Simulation summary

* Mg2InN in P6_3/mmc: r²SCAN+rVV10 density 4.38 g/cm³, formation energy ΔEcp relative to the most competing phases 53 meV per atom, cohesive energy of the solid 3.35 eV atom⁻¹, Fermi-level density of states 0.26 per eV per atom